Computed values

[r2SCAN+U] Cu3Cr4(PO4)6 (P-1): stiffness matrix element C24 = 12.1 GPa, stiffness matrix element C25 = -0.6 GPa, stiffness matrix element C26 = -13.7 GPa, stiffness matrix element C34 = -7.7 GPa, stiffness matrix element C35 = -14.2 GPa, stiffness matrix element C36 = 9.8 GPa
[DFT (r2SCAN)] LaMg7Ag5 (Imm2): stiffness matrix element C44 = 16.1 GPa, stiffness matrix element C55 = 13.9 GPa, stiffness matrix element C66 = 19.0 GPa
[DFT (r2SCAN)] YPdAu4 (R3m): stiffness matrix element C11 = 194 GPa, stiffness matrix element C12 = 119 GPa, stiffness matrix element C13 = 101 GPa, stiffness matrix element C33 = 180 GPa, stiffness matrix element C44 = 31.9 GPa, stiffness matrix element C14 = 18.4 GPa
[DFT (r2SCAN)] CaNi2Si (P6_3/mmc): stiffness matrix element C11 = 217 GPa, stiffness matrix element C12 = 83.4 GPa, stiffness matrix element C13 = 30.6 GPa, stiffness matrix element C33 = 125 GPa, stiffness matrix element C44 = 22.1 GPa
[DFT (r2SCAN)] γ-BaP2O6: stiffness matrix element C11 = 74.8 GPa, stiffness matrix element C12 = 49.9 GPa, stiffness matrix element C13 = 30.6 GPa, stiffness matrix element C22 = 107 GPa, stiffness matrix element C23 = 50.2 GPa, stiffness matrix element C33 = 105 GPa
[DFT (r2SCAN)] Sc2AlSi2 (P4/mbm): stiffness matrix element C11 = 194 GPa, stiffness matrix element C12 = 72.9 GPa, stiffness matrix element C13 = 62.7 GPa, stiffness matrix element C33 = 185 GPa, stiffness matrix element C44 = 103 GPa, stiffness matrix element C66 = 82.2 GPa
[DFT (r2SCAN)] CaTi2Ga4 (I4/mmm): stiffness matrix element C11 = 159 GPa, stiffness matrix element C12 = 59.9 GPa, stiffness matrix element C13 = 60.5 GPa, stiffness matrix element C33 = 123 GPa, stiffness matrix element C44 = 50.6 GPa, stiffness matrix element C66 = 83.3 GPa
[DFT (r2SCAN)] Yb2Ge (Pnma): stiffness matrix element C11 = 41.0 GPa, stiffness matrix element C12 = 36.8 GPa, stiffness matrix element C13 = 30.7 GPa, stiffness matrix element C22 = 75.4 GPa, stiffness matrix element C23 = 37.8 GPa, stiffness matrix element C33 = 89.3 GPa
[DFT (r2SCAN)] PtCu6Zn2 (C2/m): stiffness matrix element C11 = 227 GPa, stiffness matrix element C12 = 144 GPa, stiffness matrix element C13 = 110 GPa, stiffness matrix element C22 = 203 GPa, stiffness matrix element C23 = 137 GPa, stiffness matrix element C33 = 240 GPa
[r2SCAN+rVV10] TlIn5S6 (P2_1/m): stiffness matrix element C11 = 80.5 GPa, stiffness matrix element C12 = 29.9 GPa, stiffness matrix element C13 = 27.0 GPa, stiffness matrix element C22 = 87.3 GPa, stiffness matrix element C23 = 24.9 GPa, stiffness matrix element C33 = 52.9 GPa
[r2SCAN+rVV10] C28H18Cl6 (P-1): stiffness matrix element C44 = 6.4 GPa, stiffness matrix element C55 = 6.3 GPa, stiffness matrix element C66 = 7.9 GPa, stiffness matrix element C14 = 1.1 GPa, stiffness matrix element C15 = 3.8 GPa, stiffness matrix element C16 = 5.3 GPa
[r2SCAN+U+rVV10] Cr2XeF10 (P-1): stiffness matrix element C11 = 32.0 GPa, stiffness matrix element C12 = 11.1 GPa, stiffness matrix element C13 = 18.8 GPa, stiffness matrix element C22 = 47.7 GPa, stiffness matrix element C23 = 16.1 GPa, stiffness matrix element C33 = 53.4 GPa
[DFT (r2SCAN)] Ca2Pd5Zn4 (Fmmm): stiffness matrix element C11 = 151 GPa, stiffness matrix element C12 = 52.0 GPa, stiffness matrix element C13 = 77.1 GPa, stiffness matrix element C22 = 112 GPa, stiffness matrix element C23 = 70.6 GPa, stiffness matrix element C33 = 150 GPa
[DFT (r2SCAN)] NbPt3 (Pmmn): stiffness matrix element C44 = 109 GPa, stiffness matrix element C55 = 80.8 GPa, stiffness matrix element C66 = 44.0 GPa
[DFT (r2SCAN)] MnCoB2 (P2_1/m): stiffness matrix element C44 = 189 GPa, stiffness matrix element C55 = 130 GPa, stiffness matrix element C66 = 205 GPa, stiffness matrix element C15 = 17.5 GPa, stiffness matrix element C25 = 2.5 GPa, stiffness matrix element C35 = 24.4 GPa
[r2SCAN+U] Y2ZnMnO6 (P2_1/c): stiffness matrix element C11 = 289 GPa, stiffness matrix element C12 = 140 GPa, stiffness matrix element C13 = 131 GPa, stiffness matrix element C22 = 294 GPa, stiffness matrix element C23 = 152 GPa, stiffness matrix element C33 = 275 GPa